First-principles data

A pair made of Mn replacing Ga and Ca replacing Ga (MnGa–CaGa) in wurtzite gallium(III) nitride [P63mc, hexagonal] (charge +1, spin 1, about Cs symmetry, nucleus: Ca with 4 N at 2.21 to 2.29 Å, part of the defect, 3.18 Å from the atom with the most spin) was studied in HSE06 (remark: the isotropic part lacks core polarization), where its smallest principal ⁴³Ca hyperfine interaction constant by absolute value equals -1.42 MHz, its intermediate-magnitude principal value of the ⁴³Ca hyperfine tensor equals -1.64 MHz and its ⁴³Ca hyperfine tensor eigenvalue of largest absolute value equals -1.98 MHz.